## Eu-Ga compound Eu3Ga5 (No. 63)
r²SCAN results
mean net atomic charge of Eu from Bader analysis: 1.19 e
mean net atomic charge of Ga from Bader analysis: -0.71 e

## Sr-Mg-Zn compound Sr4Mg3Zn2 (No. 12)
r²SCAN results
mean net atomic charge of Sr from Bader analysis: 1.12 e
mean net atomic charge of Mg from Bader analysis: 0.02 e
mean net atomic charge of Zn from Bader analysis: -2.27 e

## hexagonal elpasolite Cs2NaAlF6
r²SCAN results
mean net atomic charge of Cs from Bader analysis: 0.92 e
mean net atomic charge of Na from Bader analysis: 0.90 e
mean net atomic charge of Al from Bader analysis: 2.63 e
mean net atomic charge of F from Bader analysis: -0.90 e

## Sr-Au-In compound SrAu4In4 (No. 137)
r²SCAN results
mean net atomic charge of Sr from Bader analysis: 1.52 e
mean net atomic charge of Au from Bader analysis: -0.95 e
mean net atomic charge of In from Bader analysis: 0.57 e

## Nb-V-W compound NbV8W3 (No. 156)
r²SCAN results
mean net atomic charge of Nb from Bader analysis: 0.70 e
mean net atomic charge of V from Bader analysis: 0.18 e
mean net atomic charge of W from Bader analysis: -0.71 e

## barium lanthanum uranium oxide Ba2LaUO6 (No. 87)
r2SCAN+U results
mean net atomic charge of Ba from Bader analysis: 1.58 e
mean net atomic charge of La from Bader analysis: 2.11 e
mean net atomic charge of U from Bader analysis: 2.77 e
mean net atomic charge of O from Bader analysis: -1.34 e

## Mg-Ag-Al compound MgAg2Al (No. 123)
r²SCAN results
mean net atomic charge of Mg from Bader analysis: 1.59 e
mean net atomic charge of Ag from Bader analysis: -1.23 e
mean net atomic charge of Al from Bader analysis: 0.88 e

## Ta-Nb-Al compound TaNb12Al3 (No. 47)
r²SCAN results
mean net atomic charge of Ta from Bader analysis: -0.44 e
mean net atomic charge of Nb from Bader analysis: 0.11 e
mean net atomic charge of Al from Bader analysis: -0.30 e

## Y-Ir-Ag compound Y2IrAg (No. 123)
r²SCAN results
mean net atomic charge of Y from Bader analysis: 1.65 e
mean net atomic charge of Ir from Bader analysis: -2.04 e
mean net atomic charge of Ag from Bader analysis: -1.27 e

## CeZnPN (R-3m)
r²SCAN results
mean net atomic charge of Ce from Bader analysis: 1.98 e
mean net atomic charge of Zn from Bader analysis: 0.65 e
mean net atomic charge of P from Bader analysis: -1.16 e
mean net atomic charge of N from Bader analysis: -1.47 e

## erbium aluminum silicide Er2Al3Si2 (No. 12)
r²SCAN results
mean net atomic charge of Er from Bader analysis: 1.38 e
mean net atomic charge of Al from Bader analysis: 0.33 e
mean net atomic charge of Si from Bader analysis: -1.88 e

## C25H27N3O4 (P1)
r2SCAN+rVV10 results
mean net atomic charge of C from Bader analysis: 0.16 e
mean net atomic charge of H from Bader analysis: 0.06 e
mean net atomic charge of O from Bader analysis: -0.85 e
mean net atomic charge of N from Bader analysis: -0.73 e